Computed values

When Ag2Al7Y3 (space group R-3m, No. 166) is calculated with isotropic Eliashberg theory in PBEsol, the superconducting critical temperature T_c from the isotropic Eliashberg equations is 0.0 K.

We ran isotropic Eliashberg theory in PBEsol on AlCo2Si3 (space group P-4m2, No. 115) and found that its superconducting critical temperature T_c from the isotropic Eliashberg equations is 2.6 K.

When Ba3Ag2 (space group I4/mmm) is calculated with isotropic Eliashberg theory in PBEsol, the superconducting critical temperature T_c from the isotropic Eliashberg equations is 0.6 K.

We ran isotropic Eliashberg theory in PBEsol on PaAsO (space group P4/nmm) and found that its superconducting critical temperature T_c from the isotropic Eliashberg equations is 0.0 K.

When BeCu3Li2 (space group R-3m, No. 166) is calculated with isotropic Eliashberg theory in PBEsol, the superconducting critical temperature T_c from the isotropic Eliashberg equations is 0.0 K.

When Li2PPd (space group F-43m, No. 216) is calculated with isotropic Eliashberg theory in r²SCAN, the superconducting critical temperature T_c from the isotropic Eliashberg equations is 6.2 K.

When B2 YZn is calculated with isotropic Eliashberg theory in PBEsol, the superconducting critical temperature T_c from the isotropic Eliashberg equations is 3.6 K. In the lab, it shows a superconducting temperature of 0.33 K.

When CaH2Pt (space group P4/mmm, No. 123) is calculated with isotropic Eliashberg theory in PBEsol, the superconducting critical temperature T_c from the isotropic Eliashberg equations is 0.5 K.

We ran isotropic Eliashberg theory in PBEsol on Bi4Lu3Sc (space group Pm-3m, No. 221) and found that its superconducting critical temperature T_c from the isotropic Eliashberg equations is 0.0 K.

When LiPtTe (space group F-43m) is calculated with isotropic Eliashberg theory in PBEsol, the superconducting critical temperature T_c from the isotropic Eliashberg equations is 1.7 K.

We ran isotropic Eliashberg theory in PBEsol on YPt5P (space group P4/mmm) and found that its superconducting critical temperature T_c from the isotropic Eliashberg equations is 0.0 K.

When Au5Cu (space group P4/mmm, No. 123) is calculated with isotropic Eliashberg theory in PBEsol, the superconducting critical temperature T_c from the isotropic Eliashberg equations is 0.0 K.